Calculated properties

| crystal | symmetry | system | method | formation energy [eV] |
|---|---|---|---|---|
| KNaZn3O4 | Cm, No. 8 | neutral O vacancy defect (v_O) (next to 2 Na and 2 Zn), pure-element reservoirs, 27-atom supercell | r2SCAN meta-GGA | 4.43 |